* hcp palladium (P63/mmc): GGA-PBE elastic stiffness c13 116.4 GPa, elastic stiffness c33 252.8 GPa, elastic stiffness c44 29.39 GPa
* SnSi5C6 (P3m1): GFN1-xTB (tight binding) elastic stiffness c13 82.40 GPa, elastic stiffness c33 425.4 GPa, elastic stiffness c44 96.86 GPa
* ordered In0.5Ga0.5S0.5Se0.5 (P-6m2): PBE+D3(BJ) elastic stiffness c13 12.06 GPa, elastic stiffness c33 39.07 GPa, elastic stiffness c44 9.01 GPa, VRH Poisson's ratio 0.267
* ordered La2S1.5Te1.5 (R3m): PBE+D3(BJ) elastic stiffness c13 20.47 GPa, elastic stiffness c33 35.14 GPa, elastic stiffness c44 8.20 GPa, VRH Poisson's ratio 0.318
* dhcp Al (P63/mmc): PBEsol+D3(BJ) elastic stiffness c13 62.18 GPa, elastic stiffness c33 134.8 GPa, elastic stiffness c44 31.20 GPa, VRH Poisson's ratio 0.323, speed of sound (longitudinal, polycrystalline) 6.968 km s⁻¹, isotropic aggregate VS 3.565 km s⁻¹; vs experimental value: Al (Fm-3m): transverse speed of sound 3.1 km/s (torsion wave in bar); Al (face-centered cubic, Fm-3m): Poisson's ratio 0.34; Al (phase not stated): longitudinal speed of sound 6.42 km/s (298 K, orientation average)
* KSr2AsI2 (P-6m2): GGA-PBEsol elastic stiffness c13 11.68 GPa, elastic stiffness c33 46.92 GPa, elastic stiffness c44 13.62 GPa, VRH Poisson's ratio 0.264, speed of sound (longitudinal, polycrystalline) 3.195 km s⁻¹, isotropic aggregate VS 1.810 km s⁻¹
* LiSbS2 (P-3m1): GGA-PBEsol elastic stiffness c13 21.09 GPa, elastic stiffness c33 81.04 GPa, elastic stiffness c44 20.00 GPa, VRH Poisson's ratio 0.270, speed of sound (longitudinal, polycrystalline) 4.550 km s⁻¹, isotropic aggregate VS 2.554 km s⁻¹
* MoAs (molybdenum monoarsenide) (I41md), constrained to the NbAs lattice: GGA-PBEsol elastic stiffness c13 98.23 GPa, elastic stiffness c33 197.1 GPa, elastic stiffness c44 76.19 GPa
* Al2AsSb (R3m): DFT-LDA elastic stiffness c13 34.10 GPa, elastic stiffness c33 127.0 GPa, elastic stiffness c44 30.94 GPa
* Sc2O2Se (I-4m2): GGA-PBE elastic stiffness c13 73.53 GPa, elastic stiffness c33 178.0 GPa, elastic stiffness c44 17.60 GPa, VRH Poisson's ratio 0.380
* ordered Nb0.5Ta0.5C (P4/mmm), constrained to the ZrTaC2 lattice: r2SCAN meta-GGA elastic stiffness c13 108.1 GPa, elastic stiffness c33 522.0 GPa, elastic stiffness c44 168.8 GPa, VRH Poisson's ratio 0.192, speed of sound (longitudinal, polycrystalline) 6.891 km s⁻¹, isotropic aggregate VS 4.256 km s⁻¹
* TiS2 (titanium(IV) sulfide) (P-3m1): PBE+D3(BJ) elastic stiffness c13 12.95 GPa, elastic stiffness c33 63.98 GPa, elastic stiffness c44 22.20 GPa, VRH Poisson's ratio 0.195